Q: What does a collision-limit estimate on ωB97M(2)//PBE0-D3(BJ) give for the gas-phase reaction Pd(acnac)2 → Pd(acnac) + acnac (acnac: 4-methylamino-3-penten-2-onato) (remark: not checked against measurements)?
A: The log10 k_∞ (s⁻¹), upper bound, 200 °C is -20.1, the log10 k_∞ (s⁻¹), upper bound, 300 °C is -12.7 and the log10 k_∞ (s⁻¹), upper bound, 400 °C is -7.5.